{"compound": "MoNbS2Se2", "space_group": "P-6m2", "system": "neutral Se vacancy, 24-atom cell, from the pure elements", "method": "PBE+D3(BJ)", "formation energy E_f [eV]": 2.40}